{"formula": "tetragonal Cd3SiO5", "sg": "P4/nmm", "xc": "DFT (r2SCAN)", "density [g/cc]": 6.35, "E_compound − E_competing phases [meV atom⁻¹]": 1, "cohesion energy [eV/atom]": 4.34}
{"formula": "double perovskite Ca3TeO6", "xc": "r2SCAN+rVV10", "density [g/cc]": 4.46, "E_compound − E_competing phases [meV atom⁻¹]": -75, "cohesion energy [eV/atom]": 5.31}
{"formula": "MnAl2Si", "sg": "P63/mmc", "xc": "r2SCAN+rVV10", "density [g/cc]": 4.19, "E_compound − E_competing phases [meV atom⁻¹]": 60, "cohesion energy [eV/atom]": 4.14, "DOS at E_F [per eV per atom]": 0.31}
{"formula": "orthorhombic Zn2AlO2N", "sg": "Cmc21", "xc": "DFT (r2SCAN)", "density [g/cc]": 5.00, "E_compound − E_competing phases [meV atom⁻¹]": 10, "cohesion energy [eV/atom]": 4.53}
{"formula": "orthorhombic Dy3Ni4Sn4", "sg": "Immm", "xc": "DFT (r2SCAN)", "density [g/cc]": 9.27, "E_compound − E_competing phases [meV atom⁻¹]": 46, "DOS at E_F [per eV per atom]": 0.66}
{"formula": "monoclinic AsS2", "sg": "C2", "xc": "DFT (r2SCAN)", "density [g/cc]": 3.03, "E_compound − E_competing phases [meV atom⁻¹]": 18, "cohesion energy [eV/atom]": 3.03}
{"formula": "monoclinic Pd3Au2", "sg": "P21/m", "xc": "DFT (r2SCAN)", "density [g/cc]": 14.78, "E_compound − E_competing phases [meV atom⁻¹]": 32, "cohesion energy [eV/atom]": 3.86, "DOS at E_F [per eV per atom]": 1.12}
{"formula": "monoclinic W23Rh48P", "sg": "Pm", "case": "no spin", "xc": "DFT (r2SCAN)", "density [g/cc]": 14.89, "cohesion energy [eV/atom]": 6.47, "DOS at E_F [per eV per atom]": 0.423}
{"formula": "orthorhombic CsLaMgTe3", "sg": "Cmcm", "xc": "r2SCAN+rVV10", "density [g/cc]": 4.73, "E_compound − E_competing phases [meV atom⁻¹]": 8, "cohesion energy [eV/atom]": 3.91}
{"formula": "orthorhombic CsBiHgTe3", "sg": "Cmcm", "xc": "r2SCAN+rVV10", "density [g/cc]": 6.87, "E_compound − E_competing phases [meV atom⁻¹]": -19, "cohesion energy [eV/atom]": 2.51}
{"formula": "orthorhombic TiNbSn", "sg": "Cmcm", "xc": "DFT (r2SCAN)", "density [g/cc]": 7.69, "E_compound − E_competing phases [meV atom⁻¹]": 11, "cohesion energy [eV/atom]": 5.11, "DOS at E_F [per eV per atom]": 0.50}
{"formula": "orthorhombic perovskite SrTcO3", "sg": "Pnma", "xc": "DFT (r2SCAN)", "density [g/cc]": 6.27, "E_compound − E_competing phases [meV atom⁻¹]": -61, "cohesion energy [eV/atom]": 5.74}
{"formula": "rhombohedral Cu2HgSe3", "sg": "R3m", "xc": "r2SCAN+rVV10", "density [g/cc]": 6.90, "E_compound − E_competing phases [meV atom⁻¹]": 133, "cohesion energy [eV/atom]": 2.93, "DOS at E_F [per eV per atom]": 0.42}
{"formula": "tetragonal TlAgZn2S4", "sg": "I-42m", "xc": "DFT (r2SCAN)", "density [g/cc]": 5.29, "E_compound − E_competing phases [meV atom⁻¹]": 27, "cohesion energy [eV/atom]": 3.04}
{"formula": "cubic Pt6InSn", "sg": "Fm-3m", "xc": "DFT (r2SCAN)", "density [g/cc]": 17.97, "E_compound − E_competing phases [meV atom⁻¹]": -2, "cohesion energy [eV/atom]": 5.39, "DOS at E_F [per eV per atom]": 0.55}
{"formula": "trigonal Sn2Sb2Se5", "sg": "P-3m1", "xc": "r2SCAN+rVV10", "density [g/cc]": 5.98, "E_compound − E_competing phases [meV atom⁻¹]": 30, "cohesion energy [eV/atom]": 3.24}